Formula & System & Method & Remark & Energy of the segregated solute minus that of the solute on a substitutional site in bulk Cu [eV] \\
\hline
Si at the Σ5 (310)[001] symmetric tilt grain boundary in fcc Cu & substituting for Cu 1.6 Å from the boundary plane, one solute atom per 0.81 nm² & DFT-r2SCAN & this method missed its lab check & -0.05 \\